Calculated properties

the sublimation 1/2 In2(mmp)2(Me)4(s) → InC7H17O2(g), molecular crystal, space group P21/c, 2 formula units per primitive cell by rev-vdW-DF2 (remark: this method missed its lab check on differences between like compounds) -> change in zero-point energy on sublimation -3.9 kJ/mol
bare NiAl(110), ordered monolayer of the thiol C6H6S (R-SH → RS* + ½ H2, R = phenyl) by BEEF-vdW on rev-vdW-DF2 geometries (remark: not checked against measurements; a small difference, which magnifies errors) -> reaction energy per added molecule (on going from 3.46 to 4.33 per nm², negative if favourable) -1.0 eV